Simulation summary

We ran DD-PBE0 on HSE06 geometries on a Li$_{\mathrm{Mg}}$-N$_{\mathrm{O}}$ pair in magnesia in Fm$\bar{3}$m, #225 (charge -1, spin 1/2, about C4v symmetry, nucleus: Mg with 5 O at 2.08 to 2.15 Å and 1 N at 2.10 Å, 2.1 Å from the atom with the most spin, mean of 4 alike) (remark: the isotropic part lacks core polarization) and found that its A$_{iso}$(²⁵Mg) is 3.78 MHz and its anisotropic ²⁵Mg hyperfine coupling constant b (A∥ = a + 2b) is -0.19 MHz.
When a Mg$_{\mathrm{Al}}$-Cu$_{\mathrm{i}}$ pair in sapphire (aluminium oxide) (charge -1, spin 1/2, about C3 symmetry, nucleus: Mg with 6 O at 1.91 to 2.20 Å, part of the defect, 2.48 Å from the atom with the most spin) is calculated with HSE06 (remark: this charge is never the stable one; the isotropic part lacks core polarization), the A$_{iso}$(²⁵Mg) is -0.44 MHz and the anisotropic ²⁵Mg hyperfine coupling constant b (A∥ = a + 2b) is -0.08 MHz.